Simulation summary

Compound & System & Functional & Remark & Result \\
\hline
single Sn atom on Se-deficient freestanding monolayer 1T-PtSe$_2$, with a closest pair of Se atoms removed from the top and bottom surfaces & - & r²SCAN+rVV10 & not checked against measurements; leaving the opening costs more & barrier to pass through the sheet from its deepest site 1.45 eV \\
hydrogen interstitial (H_i) in a-In-Ga-Zn-O with In:Ga:Zn = 1:1:2 & simulation cell of 162 atoms, sample ID 1, Fermi level at the conduction band bottom, energies vs. ½H$_2$ & HSE06 (relaxed in HSE06) & a learned potential made the glass; not checked against measurements & formation energy at the most stable site (charge +1) -1.09 eV \\
Al(C$_2$H$_5$)$_3$Cl* → Al(C$_2$H$_5$)$_2$Cl* + C$_2$H$_5$* on Al-terminated NiAl(100) & - & harmonic transition-state theory on RPBE//rev-vdW-DF2 & - & log10 of the forward rate constant in s⁻¹ (200 °C) 10.0; log10 of the forward rate constant in s⁻¹ (300 °C) 10.4; log10 of the forward rate constant in s⁻¹ (400 °C) 10.8; log10 of the backward rate constant in s⁻¹ (300 °C, per site at unit coverages) 2.5 \\
α-cristobalite SiO2(101) with 4.9 single silanols per nm² & band of the O-H stretch of hydrogen-bonded OH bonded to Si (one mode per cell) at the reacting site after the step In-O-H* + HfCl4 → In-O-HfCl3* + HCl (earlier: InMe3 binds at O-H and loses Me as CH4, then H2O replaces the grafted group's Me with OH, releasing CH4 (twice)), 1.6 nm² cell & rev-vdW-DF2 & such values missed their lab check in r2SCAN+rVV10; the product may have lower forms & harmonic wavenumber 3125 cm-1 \\